DFT results

## rhombohedral LaYCoNiSe6 (space group R3)
LDA results
ΔE_f: -1.01 eV/atom

## BaCaSnF8 (space group Cm)
r2SCAN+D3(BJ)-ATM results
ΔE_f: -3.56 eV/atom

## hexagonal CsGdO2 (space group P63/mmc)
MACE-MPA-0 (machine-learned potential) results
ΔE_f: -2.71 eV/atom

## rhombohedral SrZrO3 (space group R-3)
r2SCAN+D3(BJ) results
ΔE_f: -3.57 eV/atom
expt.: SrZrO3 (Pnma): formation enthalpy -1767.3 kJ/mol (298 K)

## monoclinic Sn2PbSi (space group C2)
MS0 results
ΔE_f: 0.20 eV/atom

## orthorhombic TaCo2 (space group Cmmm)
AM05 results
remark: doubtful: it includes the strain energy of another functional's geometry
ΔE_f: -0.26 eV/atom

## W2Mo2S7Se (space group P3m1)
r2SCAN+D3(BJ) results
ΔE_f: -0.99 eV/atom

## MgSc2Pt2 (space group Immm)
revTPSS results
ΔE_f: -0.91 eV/atom

## CoRh3As4 (space group Pm)
optB88-vdW results
ΔE_f: -0.30 eV/atom

## CrCu3 (space group Fm-3m)
rSCAN results
remark: not the ground state; doubtful: it includes the strain energy of another functional's geometry
ΔE_f: 0.18 eV/atom

## orthorhombic In4PAsSb2 (space group Pmm2)
PET-OMat-S (machine-learned potential) results
ΔE_f: -0.14 eV/atom

## tetragonal ZrTiNi2Ge4 (space group P4mm)
r2SCAN+rVV10 results
ΔE_f: -0.54 eV/atom

## hexagonal VNbCSn (space group P-6m2)
PET-MAD-S 1.6 (machine-learned potential) results
ΔE_f: -0.46 eV/atom

## tetragonal CaNiSn (space group P4/nmm)
HSE06 results
ΔE_f: -0.48 eV/atom

## rhombohedral Pt4Hg (space group R-3m)
PBEsol results
ΔE_f: 0.05 eV/atom

## rhombohedral NaHfS2 (space group R-3m)
PET-MAD-S 1.6 (machine-learned potential) results
ΔE_f: -1.68 eV/atom

## Na2RhO2F (space group P-3m1)
RPA@r2SCAN results
ΔE_f: -1.88 eV/atom

## cubic TiAl3N4 (space group Pm-3m)
PBEsol results
ΔE_f: -1.38 eV/atom

## hexagonal LaNi2Ga (space group P63/mmc)
r²SCAN results
ΔE_f: -0.51 eV/atom

## orthorhombic Cu2HgSnSe2Te2 (space group Fmm2)
LDA results
remark: doubtful: it includes the strain energy of another functional's geometry
ΔE_f: -0.15 eV/atom

## monoclinic Mg2BN2I (space group C2/c)
MACE-MPA-0 (machine-learned potential) results
ΔE_f: -1.01 eV/atom

## orthorhombic CsRbAuP (space group Ama2)
rSCAN results
remark: doubtful: it includes the strain energy of another functional's geometry
ΔE_f: -0.52 eV/atom

## tetragonal YAu5As (space group P4/mmm)
LDA results
remark: doubtful: it includes the strain energy of another functional's geometry
ΔE_f: -0.24 eV/atom

## tetragonal Na4Zn (space group I4/mmm)
HSE06 results
ΔE_f: 0.07 eV/atom